DFT results

gas-phase conversion of HfCl4 to Hf(CH3CH2O)Cl3 via protonolysis by CH3CH2OH with release of HCl by ωB97X-D3(BJ) → new Hf–O bond length in the first product 1.87 Å, MBO(Hf–O) for the new bond in the first product 1.18, charge on Hf in the first product from Hirshfeld population analysis 0.70 e, length of the newly formed H–Cl bond in the second product 1.28 Å, H-Cl Mayer BO (bond formed, product 2) 0.99
gas-phase ligand substitution of Hf(CH3O)4 with SiH3N(CH3)2, giving Hf(N(CH3)2)(CH3O)3 and releasing SiH3OCH3 by ωB97X-D3(BJ) → Hf–O bond distance (reacting bond, first reactant) 1.93 Å, Hf–O Mayer bond order in the first reactant (reacting bond) 0.98, Hf partial charge in the first reactant (Hirshfeld scheme) 0.88 e, Si–N bond length (reacting bond, second reactant) 1.72 Å, Mayer bond index for the Si-N bond that reacts in the second reactant 1.11, Si Hirshfeld charge (reactant 2) 0.34 e
an NbOI2-type monolayer of HfOBr2, relaxed from a polar start by r2SCAN+rVV10 (remark: not checked against measurements; it has no polar well; another form is lower than the polar one) → Hf–O bond length at 6-coordinated Hf 1.97 Å, Hf–Br bond length at 6-coordinated Hf 2.69 Å
the gas-phase ligand exchange HfH(CH3O)3 + SiH4 → HfH2(CH3O)2 + SiH3OCH3 by ωB97X-D3(BJ) → Hf–O bond distance (reacting bond, first reactant) 1.92 Å, Hf–O Mayer bond order in the first reactant (reacting bond) 1.02, Hf partial charge in the first reactant (Hirshfeld scheme) 0.79 e, Si–H bond length (reacting bond, second reactant) 1.48 Å, Mayer bond index for the Si-H bond that reacts in the second reactant 0.96, Si Hirshfeld charge (reactant 2) 0.29 e